First-principles data

Sc5B6 [R-3m] by DFT-r2SCAN => mass density 3.45 g/cc, atomization energy per atom 5.93 eV per atom, D(EF) 0.43 per eV per atom
trigonal Ag5HgSbO6 [P-31c] by r2SCAN+rVV10 => mass density 8.57 g/cc, E_hull (compound itself excluded from the hull) -9 meV atom⁻¹, atomization energy per atom 3.44 eV per atom, D(EF) 0.03 per eV per atom
trigonal Al2B [P-3m1] by DFT-r2SCAN => mass density 2.85 g/cc, atomization energy per atom 4.44 eV per atom, D(EF) 0.236 per eV per atom
orthorhombic LiBaYTe3 [Cmcm] by DFT-r2SCAN => mass density 5.22 g/cc, E_hull (compound itself excluded from the hull) -15 meV atom⁻¹, atomization energy per atom 4.17 eV per atom
tetragonal BS [I4/m] by DFT-r2SCAN => mass density 2.61 g/cc, E_hull (compound itself excluded from the hull) 44 meV atom⁻¹, atomization energy per atom 5.01 eV per atom
monoclinic Cs4Pb3F10 [Pc] by DFT-r2SCAN => mass density 5.66 g/cc, E_hull (compound itself excluded from the hull) 3 meV atom⁻¹, atomization energy per atom 3.90 eV per atom
monoclinic In2O2(C4O4) [C2/m] by r2SCAN+rVV10 => mass density 4.29 g/cc, E_hull (compound itself excluded from the hull) 365 meV atom⁻¹, atomization energy per atom 5.39 eV per atom
hP16-WB3 by DFT-r2SCAN => mass density 9.81 g/cc, E_hull (compound itself excluded from the hull) 11 meV atom⁻¹, atomization energy per atom 6.94 eV per atom, D(EF) 0.06 per eV per atom
SmAuBi2 [P4/nmm] by r2SCAN+rVV10 => mass density 12.10 g/cc, E_hull (compound itself excluded from the hull) 55 meV atom⁻¹, D(EF) 0.35 per eV per atom
trigonal TlP2N3F2 [P321] by DFT-r2SCAN => mass density 5.22 g/cc, E_hull (compound itself excluded from the hull) 1 meV atom⁻¹, atomization energy per atom 4.33 eV per atom
hexagonal Li2Cu3Al [P-62m] by DFT-r2SCAN => mass density 5.12 g/cc, atomization energy per atom 3.12 eV per atom, D(EF) 0.302 per eV per atom
Li2ScRhSi2 [P-1] by DFT-r2SCAN => mass density 4.08 g/cc, E_hull (compound itself excluded from the hull) 128 meV atom⁻¹, atomization energy per atom 4.26 eV per atom, D(EF) 0.40 per eV per atom